BN [F$\bar{4}$3m, #216], antimony on the boron site, defects of charge +2 at 1×10²⁰ cm⁻³, 300 K, single-mode relaxation time approximation, no scattering by free electrons or holes; PBEsol (partly with r²SCAN force constants) + T-matrix and Boltzmann transport (remark: the same calculation in r2SCAN missed its lab check on dopants that give free carriers; the defect's scattering is probably a little low; from a small supercell, whose images affect the defect strongly); frequency up to which the spectral thermal conductivity integrates to 50% of κ$_{lat}$ 12 THz; phonon mean free path ℓ at which the normalised accumulated κ is 50% 81 nm
clean Ru(0001) surface, reaction Ru(chd)(CO)3 → Ru(chd)(CO)2* + CO* (Ru(chd)(CO)3 = tricarbonyl(1,3-cyclohexadiene)ruthenium) at a full inhibitor layer of butanethiol (bound by BuSH → C4H9S* + ½ H2; 5.7 per nm²), 1.57 nm² supercell, gas pressure 10 Pa; transition-state theory on rev-vdW-DF2//r²SCAN+rVV10 (remark: not checked against measurements; from a constrained structure, not a true saddle; the inhibitors move aside, over an unknown barrier; the top may be a constrained point on the way into the layer; with estimated vibrations); Arrhenius E$_a$ of the reaction from the adsorbed state at 250 °C 3.89 eV; common logarithm of the forward reaction rate coefficient (per second, from the adsorbed state) at 250 °C -25.4; log10 of the reaction probability at 250 °C -40.8
α-cristobalite SiO2(101) with 4.9 single silanols per nm², C atom (in C9H17N2O3Zr; bonded to 3 H and N; one of 3 alike) of the adsorbed product of the step O-Zr(C5H5)(NMe2)2* + O3 → O-Zr(C5H5)(NMe2)(NMeCH2-OOOH)* (earlier: ZrCp(NMe2)3 binds at O-H and loses NMe2 as HNMe2), coverage 0.61 per nm²; PBEsol ΔSCF on r²SCAN+rVV10 geometries (remark: not checked against measurements; the product may have lower forms); C 1s core-level shift relative to C bonded to 3 H and N in gas-phase ZrCp(NMe2)3 0.20 eV
low-density amorphous structure of InGaZnO$_4$ at 5.24 grams per cubic centimetre, O atom (bonded to 1 In, 1 Ga and 1 Zn; 3.19 Å from the defect) at an O vacancy holding two H (charge 0; as two H on metals; the missing O was bonded to 2 Ga and 1 Zn; nearest metals Ga at 1.9 Å, Zn at 2.1 Å, Ga at 2.2 Å, In at 3.4 Å and Ga at 3.7 Å); r²SCAN (remark: not checked against measurements; a learned potential made the glass; with the core hole its sign may differ); initial-state ΔBE(O 1s) vs. the O mean in the defect-free film -0.09 eV; initial-state O 1s core-level binding energy shift relative to the same atom in the defect-free structure 0.08 eV
CHCHCHCHCCC* + O* → CCHCHCHCCC* + OH* on Mo(110); rev-vdW-DF2 (remark: not checked against measurements); energy of reaction with all species adsorbed separately 0.69 eV
F/Si(001)-(2×1), reaction H(g) + F* → HF(g) (abstraction by a radical) at a surface Si atom, lateral cell area of 2.36 nm²; RPBE//r²SCAN+rVV10 (remark: not checked against measurements); reaction energy ΔE, separated reactants → separated products -0.48 eV
amorphous InGaZnO_x (In/Ga/Zn molar ratio 2/1/1), O atom (bonded to 2 In and 1 Ga; 2.51 Å from the defect) at an O vacancy (charge +2; the missing O was bonded to 1 In and 2 Ga; nearest metals In at 2.1 Å, Ga at 2.6 Å, Ga at 2.7 Å, Zn at 3.2 Å and In at 3.3 Å); r²SCAN (remark: such values missed their lab check; a learned potential made the glass; the sign means little, as η is near 1); ¹⁷O quadrupolar coupling constant C_Q 4.93 MHz; asymmetry η$_Q$ of the quadrupole coupling tensor 0.93
short-circuited Pt(001)/PbTiO$_3$(001)/Pt(001) capacitor with a tetragonal P4mm film, 17 cation planes thick, ending in TiO2, fcc Pt strained to fit the film, abrupt single-domain model, with Sn in place of all the outermost cations at its top interface, polarized away from the top interface; r²SCAN+rVV10 (remark: not checked against measurements); mid-film out-of-plane polarization as a fraction of the bulk value 99 %
W substituting for Ni at the Σ3 (112)[1-10] symmetric tilt grain boundary in CsCl-type NiAl, 1.24 solute atoms per nm²; PBEsol (remark: not checked against measurements); segregation energy relative to the equivalent site in bulk NiAl (negative if bound), most stable site -0.59 eV
4H-SiC, lithium on the carbon site, 4H structure, lithium relaxes away from the quasi-cubic carbon site to resemble an interstitial next to a vacancy, net charge -1, 1 × 10^20 defects/cm^3, ignoring scattering by free carriers, mean over all directions; HSE06 (partly with r²SCAN force constants) + T-matrix and Boltzmann transport (remark: the same calculation in r2SCAN missed its lab check on dopants that give free carriers; from a small supercell, whose images affect the defect strongly); phonon thermal conductivity at 300 K with the defect's mass mismatch but unchanged force constants 465 W/m-K
freestanding (100)-oriented tetragonal HfO$_2$ (P42/nmc) thin film with a thickness of 10 cation layers, Miller indices referred to a 3.6 × 3.6 × 5.2 Å cell, clean surface; r²SCAN+rVV10 (remark: not checked against measurements; it may have no barrier to the lower form; only metastable); surface energy γ (mean of both faces) 1.98 J m⁻²; ΔE$_{tot}$ w.r.t. the bulk P21/c phase 581.6 meV per cation; energy relative to the most stable structure found for this film 70 meV per cation; vacuum-level difference ΔE$_{vac}$ between the two sides (absolute value) 0.00 eV
dissociation of adsorbed CHCH$_2$CH$_2$C into adsorbed CCH$_2$CH$_2$C and H on Ir(111); non-spin-polarized r²SCAN+rVV10//rev-vdW-DF2 in VASP (remark: the same calculation in rev-vdW-DF2 missed its lab check; these minima needn't be the lowest); E$_{TS}$ − E$_{min}$, with min the local minimum just before the transition state -0.039 eV; reverse barrier height measured from the first local minimum past the saddle point 0.644 eV
reactant complex of the gas-phase ligand exchange Ni(acac)2 + AlCl3 → Ni(acac)Cl + Al(acac)Cl2, triplet; acac: acetylacetonate; ωB97M-V//ωB97X-D3(BJ) (remark: not checked against measurements; a ground state's spin is unsure); H − H(separated reactants) at 298 K -172.6 kJ/mol
Mn at the Σ7 (321)[-111] symmetric tilt grain boundary in fcc Cu, substituting for Cu 0.5 Å from the boundary plane, one solute atom per 0.96 nm²; r²SCAN (remark: this method missed its lab check); solute segregation energy, referenced to a substitutional site in bulk Cu (negative values favour segregation) -0.16 eV
(0001) face of beta-Si$_3$N$_4$ carrying 6.0 NH$_2$ and 6.0 NH groups per square nanometer, etch step (*N)2GeF2 + HF(g) + H2O(g) → (*N)GeF3···*NH + H2O(g) (HF adding across the Ge-N back bond, with H2O as the proton's relay; once the site has reacted with 1 HF; Ge in place of the reacting Si atom; the site also has a dative bond to *NH2), 1.50 nm² slab model; rev-vdW-DF2//r²SCAN+rVV10 (remark: not checked against measurements); overall reaction energy (isolated reactants to isolated products) -0.49 eV; reaction energy E$_{rxn}$ (separated reactants to separated products, best of the sites sampled) -0.64 eV; adsorbed product complex energy with respect to the isolated reactants -1.04 eV; desorption energy E$_{des}$ of the volatile product 0.55 eV
neutral Mg atom interacting with a neutral Kr atom in vacuum, vs. E$_{cm}$, classical scattering on the repulsive part of V(r), lowest state found; scalar-relativistic ωB97M-V (remark: not checked against measurements); diffusion cross section at 100 eV 3.61 Å²; diffusion cross section at 300 eV 1.96 Å²; diffusion cross section at 1000 eV 0.957 Å²; diffusion cross section at 3000 eV 0.433 Å²
amorphous Al$_2$O$_3$ surface with OH groups at a density of 7.2 nm⁻², following the adsorption step Ru(PhEt)(Et-chd) + O-H* → O-Ru(PhEt)(Et-chd·H)*, reaction Ru(PhEt)(Et-chd·H)* + H2 → RuH(PhEt)* + Et-chd·H2, slab cell with a surface area of 1.11 nm²; rev-vdW-DF2//r²SCAN+rVV10 (remark: not checked against measurements; one patch of a glass that a learned potential made; the slab has a lower form); final-state energy with products adsorbed, relative to reactants at infinite separation -0.95 eV; overall reaction energy, separated reactants to separated products -0.83 eV; energy required to desorb the gaseous product 0.12 eV